Calculated properties

* InGaZnO₄ in the amorphous state, O atom (bonded to 1 In, 1 Ga and 2 Zn; to 1 In, 1 Ga and 1 Zn without the defect; 3.07 Å from the defect) at interstitial H (charge -1; as H on metal; nearest metals Ga at 1.7 Å, Zn at 1.7 Å, Ga at 3.0 Å, In at 3.3 Å and Ga at 3.4 Å): r2SCAN meta-GGA (remark: not checked against measurements; a learned potential made the glass; the structure isn't a minimum in HSE06; usually not the lowest form at this charge; without the cell's charged background, about 0.2 eV higher per unit of positive charge; with the core hole its sign may differ) initial-state O 1s binding-energy shift (relative to its element's mean in the defect-free film) 0.59 eV, initial-state O 1s binding-energy shift (relative to the same atom without the defect) 0.32 eV